Computed values

Calculations on BaPdS2O6 [No. 15] with AM05 (remark: doubtful) yield an electron effective mass of 3.07 mₑ.